Simulation summary

When CaNb4O8 (calcium niobium oxide) (Cm, monoclinic) is calculated with r2SCAN, with independent particles, the film extinction coefficient at 365 nm is 1.08 and the index of refraction of the film at 365 nm is 2.31. When K2 S2 Se1 (Cmc2_1, orthorhombic) is calculated with r2SCAN+rVV10 (remark: without LO-TO splitting), the maximum zone-center phonon frequency (no LO-TO splitting) is 375 cm-1.